According to r2SCAN, TcAs in P213 has a magnetic moment of 0.00 μB per atom.